Simulation summary

Crystal  Space group  Method  Calculated bandgap energy [eV]
potassium scandium indium oxide K₂ScInO₄  P2/m  MVS  4.07